AlMn2Si (I4/mmm) / DFT (r2SCAN) / plasma frequency: 3.94 eV / rms Fermi velocity: 3.39 ×10⁵ m/s / resistivity times mean free path: 12.5 ×10⁻¹⁶ Ω m² / lowest plasma frequency: 3.59 eV / highest plasma frequency: 4.57 eV / resistivity times mean free path along best axis: 8.93 ×10⁻¹⁶ Ω m²
Rb3As5O9 (P31m) / DFT (r2SCAN) / mean electron effective mass: 0.66 m_e